## thermal ALD of NiSi on Ni/Si-terminated NiSi(111) from Ni(iPr-amd)2, then SiH2Cl2, doses: 10 Pa for 2 s then 100 Pa for 10 s, with 5 s purges, iPr-amd: N,N'-diisopropylacetamidinate
a mean-field microkinetic model on rev-vdW-DF2 (worse than guessing on published processes) results
remark: this model missed its lab check; growth from the precursor alone may be false; the precursor already loosens a ligand as it lands; the model has no sink for the precursor's carbon, so any that stays limits growth; some by-products' volatility is assumed; no growth of NiSi, with solid C favoured; that may be false, as this functional puts deposition too far uphill
net Ni loading per cycle at T = 100 °C: 0.0069 atoms/nm²
net Si loading per cycle at T = 100 °C: 0.0054 atoms/nm²
net Ni loading per cycle at T = 300 °C: 0.0057 atoms/nm²
net Si loading per cycle at T = 300 °C: 0.0057 atoms/nm²

## Ni grown by thermal ALD on Ni(111) from Ni(dmap)2/CH3OH, doses: 10 Pa for 2 s then 100 Pa for 10 s, with 5 s purges, dmap: 1-dimethylamino-2-propoxide
a mean-field microkinetic model on r²SCAN+rVV10//rev-vdW-DF2 (worse than guessing on published processes) results
remark: this model missed its lab check; the model has no sink for the precursor's carbon, so any that stays limits growth; no growth of Ni, with solid C favoured; that may be false, as this functional puts deposition too far uphill
net Ni loading per cycle at T = 100 °C: 0.00 atoms/nm²
net Ni loading per cycle at T = 200 °C: 0.00 atoms/nm²
net Ni loading per cycle at T = 300 °C: 0.00 atoms/nm²
net Ni loading per cycle at T = 400 °C: 0.0097 atoms/nm²